Calculated properties

At the DFT-PBEsol level, RuPbTeO6 (P312) shows a ΔHf of -1.10 eV per atom.
According to DFT-HSE06, Al3ZnLa3Si2 (P-62m) (remark: doubtful: it includes the strain energy of another functional's geometry) has a ΔHf of -0.61 eV per atom.
At the r²SCAN+SOC level, Zn2AgBa (R3m) shows a ΔHf of -0.21 eV per atom.
At the DFT-HSE06 level, Ca5SrTe6 (C2/m) shows a ΔHf of -1.86 eV per atom.
According to rev-vdW-DF2, Ba2Al3GaO8 (P1) (remark: doubtful: it includes the strain energy of another functional's geometry) has a ΔHf of -3.05 eV per atom.
According to DFT-PBEsol, Ti3Ta (Cmcm) has a ΔHf of 0.05 eV per atom.
At the BLYP level, stannite Cu2HgSnSe4 (I-42m) (remark: doubtful: it includes the strain energy of another functional's geometry) shows a ΔHf of -0.23 eV per atom.
According to DFT-PBEsol, Zn2CdTe3 (P31m) has a ΔHf of -0.38 eV per atom.